DFT results

PtZnGa$_{2}$Al$_{2}$ (space group R3m) by DFT (PBEsol) => DOS within ~0.4 eV of E$_{F}$ 0.322 states/eV per atom
W2MoN3 (space group P-6m2), neutral N vacancy (next to 6 W), 24-atom cell by DFT (PBE) => DOS within ~0.4 eV of E$_{F}$ 0.506 states/eV per atom